DFT results

amorphous In-Ga-Zn oxide (In:Ga:Zn = 2:3:1), In atom (with a share of the trapped electrons; neighbours O at 2.08, 2.16, 2.16 and 2.51 Å; nearest metal Ga at 2.71 Å; 1.9 Å from the defect) at an O vacancy (charge 0; the missing O was bonded to 2 In and 2 Ga; nearest metals In at 1.9 Å, Ga at 1.9 Å, Ga at 2.4 Å, In at 2.4 Å and In at 3.6 Å) by LAK on r²SCAN geometries (remark: such values missed their lab check, which had only other elements; a learned potential made the glass) => quadrupole coupling C_Q of ¹¹⁵In -198 MHz, field-gradient asymmetry η 0.45
amorphous In-Zn-O with In:Zn = 1:1, In atom (bonded to 5 O; 3.03 Å from the defect) at an O vacancy holding two H (charge +2; as one H on metal and a hydroxyl; the missing O was bonded to 3 In; nearest metals In at 1.9 Å, In at 2.3 Å, In at 2.7 Å, Zn at 3.3 Å and Zn at 3.4 Å) by HSE06 on r²SCAN geometries (remark: such values missed their lab check, which had only other elements; a learned potential made the glass; includes a lasting rearrangement of the glass) => quadrupole coupling C_Q of ¹¹⁵In -374 MHz
amorphous In-Zn-O with In:Zn = 1:5, In atom (bonded to 5 O; 3.06 Å from the defect) at interstitial H (charge -1; as H on metal; nearest metals Zn at 1.7 Å, Zn at 1.7 Å, Zn at 2.1 Å, Zn at 2.6 Å and In at 3.1 Å) by HSE06 on r²SCAN geometries (remark: such values missed their lab check, which had only other elements; a learned potential made the glass; usually not the lowest form at this charge) => quadrupole coupling C_Q of ¹¹⁵In -268 MHz
amorphous In-Ga-Zn oxide (In:Ga:Zn = 2:1:3), In atom (bonded to 4 O; 3.44 Å from the defect) at interstitial H (charge -1; as H on metal; nearest metals Zn at 1.9 Å, In at 1.9 Å, Zn at 2.1 Å, Zn at 2.2 Å and In at 3.4 Å) by DFT-r2SCAN (remark: such values missed their lab check, which had only other elements; a learned potential made the glass; usually not the lowest form at this charge; includes a lasting rearrangement of the glass) => quadrupole coupling C_Q of ¹¹⁵In -284 MHz, field-gradient asymmetry η 0.69
amorphous 1:1:2 indium-gallium-zinc oxide, In atom (with a share of the trapped electrons; neighbours O at 2.11, 2.12, 2.25 and 2.44 Å; nearest metal Ga at 2.67 Å; 4.56 Å from the defect) at interstitial H (charge -1; as a hydroxyl; nearest metals Zn at 2.5 Å, Zn at 2.6 Å, Zn at 2.6 Å, Zn at 2.6 Å and In at 2.7 Å) by LAK on r²SCAN geometries (remark: such values missed their lab check, which had only other elements; a learned potential made the glass; it may ionize in a larger cell; metals trap two of the electrons, and in HSE06 such forms are almost never as stable as charge +1; includes a lasting rearrangement of the glass) => quadrupole coupling C_Q of ¹¹⁵In 326 MHz, field-gradient asymmetry η 0.47
amorphous In-Zn-O with In:Zn = 5:1, In atom (bonded to 5 O; 2.81 Å from the defect) at interstitial H (charge -1; as H on metal; nearest metals In at 1.9 Å, In at 2.0 Å, In at 2.8 Å, Zn at 3.0 Å and In at 3.2 Å) by HSE06 on r²SCAN geometries (remark: such values missed their lab check, which had only other elements; a learned potential made the glass; usually not the lowest form at this charge; includes a lasting rearrangement of the glass) => quadrupole coupling C_Q of ¹¹⁵In -141 MHz
amorphous In-Ga-O with In:Ga = 2:1, In atom (bonded to 5 O at 2.04 to 2.18 Å), pristine structure from quench run 3 by LAK on r²SCAN geometries (remark: such values missed their lab check, which had only other elements; a learned potential made the glass) => quadrupole coupling C_Q of ¹¹⁵In 248 MHz
amorphous 3:1:2 indium-gallium-zinc oxide, In atom (bonded to 5 O; 3.52 Å from the defect) at an O vacancy with one H 4.4 Å away (charge -1; as H on metal; the missing O was bonded to 3 In; the metals nearest to the vacant site are In at 1.5 Å, In at 2.2 Å, Ga at 2.5 Å, In at 2.7 Å and In at 3.5 Å) by HSE06 on r²SCAN geometries (remark: such values missed their lab check, which had only other elements; a learned potential made the glass; it may ionize in a larger cell; metals trap two of the electrons, and in HSE06 such forms are almost never as stable as charge +1; includes a lasting rearrangement of the glass) => quadrupole coupling C_Q of ¹¹⁵In -182 MHz
amorphous In-Ga-O with In:Ga = 3:1, In atom (with a share of the trapped electrons; neighbours O at 2.10, 2.25, 2.26 and 2.44 Å; nearest metal In at 3.04 Å; 1.68 Å from the defect) at an O vacancy (charge 0; the missing O was bonded to 4 In; nearest metals In at 1.7 Å, In at 2.3 Å, In at 2.6 Å, In at 2.7 Å and Ga at 2.9 Å) by LAK on r²SCAN geometries (remark: such values missed their lab check, which had only other elements; a learned potential made the glass; it may ionize in a larger cell; the sign means little, as η is near 1) => quadrupole coupling C_Q of ¹¹⁵In 222 MHz, field-gradient asymmetry η 0.78
amorphous 1:4:1 indium-gallium-zinc oxide, In atom (with a share of the trapped electrons; neighbours O at 2.11, 2.17, 2.24, 2.46 and 2.46 Å; nearest metal Ga at 2.56 Å; 2.75 Å from the defect) at interstitial H (charge -1; as a hydroxyl; nearest metals In at 2.4 Å, Ga at 2.5 Å, Ga at 2.7 Å, In at 2.8 Å and In at 2.8 Å) by DFT-r2SCAN (remark: such values missed their lab check, which had only other elements; a learned potential made the glass; metals trap two of the electrons, and in HSE06 such forms are almost never as stable as charge +1; includes a lasting rearrangement of the glass) => quadrupole coupling C_Q of ¹¹⁵In -314 MHz, field-gradient asymmetry η 0.53
amorphous 3:1:1 indium-gallium-zinc oxide, In atom (bonded to 5 O; 3.69 Å from the defect) at an O vacancy (charge 0; the missing O was bonded to 2 In and 2 Zn; nearest metals Zn at 1.4 Å, Zn at 1.5 Å, In at 2.4 Å, In at 2.6 Å and Zn at 3.6 Å) by HSE06 on r²SCAN geometries (remark: such values missed their lab check, which had only other elements; a learned potential made the glass) => quadrupole coupling C_Q of ¹¹⁵In -230 MHz
amorphous 3:2:1 indium-gallium-zinc oxide, In atom (bonded to 6 O at 2.05 to 2.55 Å), pristine structure from quench run 6 by r²SCAN with semicore states (remark: such values missed their lab check, which had only other elements; a learned potential made the glass; the sign means little, as η is near 1) => quadrupole coupling C_Q of ¹¹⁵In 299 MHz
a-InGaZnO4 at a low density of 5.53 g/cm³, In atom (bonded to 5 O; 3.72 Å from the defect) at an O vacancy with one H 2.6 Å away (charge -1; as H on metal; the missing O was bonded to 2 In and 1 Zn; the metals nearest to the vacant site are In at 1.5 Å, In at 1.9 Å, Zn at 3.3 Å, Zn at 3.4 Å and Zn at 3.5 Å) by HSE06 on r²SCAN geometries (remark: such values missed their lab check, which had only other elements; a learned potential made the glass; the structure isn't a minimum in HSE06; metals trap two of the electrons, and in HSE06 such forms are almost never as stable as charge +1) => quadrupole coupling C_Q of ¹¹⁵In -196 MHz
amorphous In-Ga-Zn oxide (In:Ga:Zn = 2:1:1), In atom (bonded to 6 O; 3.63 Å from the defect) at interstitial H (charge -1; as a hydroxyl; nearest metals Ga at 2.4 Å, In at 2.5 Å, Ga at 2.7 Å, Zn at 2.7 Å and In at 2.7 Å) by LAK on r²SCAN geometries (remark: such values missed their lab check, which had only other elements; a learned potential made the glass; metals trap two of the electrons, and in HSE06 such forms are almost never as stable as charge +1; includes a lasting rearrangement of the glass) => quadrupole coupling C_Q of ¹¹⁵In 43 MHz
amorphous In2O3, In atom (bonded to 6 O; 2.72 Å from the defect) at interstitial H (charge -1; as a hydroxyl; nearest metals In at 2.5 Å, In at 2.7 Å, In at 2.9 Å, In at 2.9 Å and In at 3.1 Å) by HSE06 on r²SCAN geometries (remark: such values missed their lab check, which had only other elements; a learned potential made the glass; the structure isn't a minimum in HSE06; it may ionize in a larger cell; metals trap two of the electrons, and in HSE06 such forms are almost never as stable as charge +1) => quadrupole coupling C_Q of ¹¹⁵In -220 MHz
amorphous In-Zn-O with In:Zn = 2:1, In atom (bonded to 6 O; 3.71 Å from the defect) at an O vacancy holding one H (charge +1; as H on metal; the missing O was bonded to 3 In; nearest metals In at 2.0 Å, In at 2.3 Å, In at 2.4 Å, In at 3.1 Å and In at 3.2 Å) by HSE06 on r²SCAN geometries (remark: such values missed their lab check, which had only other elements; a learned potential made the glass; the structure isn't a minimum in HSE06) => quadrupole coupling C_Q of ¹¹⁵In 179 MHz